| formula | symmetry | system | theory | remark | highest zone-center phonon [cm-1] | measured |
|---|---|---|---|---|---|---|
| tetragonal Sr3ZrTi2O9 | P4/mmm, tetragonal | - | rigid-ion Morse (force field) | without LO-TO splitting | 1021 | - |
| wurtzite AlP | P63mc | on the lattice of GaP | DFT (PBE) | without LO-TO splitting | 426 | - |
| orthorhombic BiVO4 | Cmmm, orthorhombic | - | vdW-DF-cx | without LO-TO splitting | 708 | BiVO4 (C2/c): highest zone-centre phonon = 820 cm⁻¹ (powder, symmetric V-O stretching, Raman-active modes only, Raman spectroscopy) |
| trigonal Ga5AlN6 | P3m1, trigonal | -3.6% biaxial strain in the (10-10) plane, other dimensions held | DFT (r2SCAN) | without LO-TO splitting | 866 | - |
| rhombohedral PbSnSe2 | R-3m, rhombohedral | - | MS2 | without LO-TO splitting | 143 | - |
| orthorhombic ordered Hg0.5Zn0.5Te0.25Se0.75 | Fmm2, orthorhombic | - | Stillinger-Weber (force field) | without LO-TO splitting | 304 | - |
| trigonal Sb2AlAs3 | P3m1, trigonal | - | DFT (PBEsol) | without LO-TO splitting | 383 | - |
| rhombohedral Co3NiSn4 | R3, rhombohedral | - | PET-OMat-S (machine-learned potential) | without LO-TO splitting | 217 | - |